crystal; symmetry; functional; E_f [eV per atom]; experimental value
Ni3Si; Pm-3m; r2SCAN; -0.43; formation enthalpy -149 kJ/mol (298 K)
Ca₄Fe₉O₁₇; C2; HSE06; -2.11; -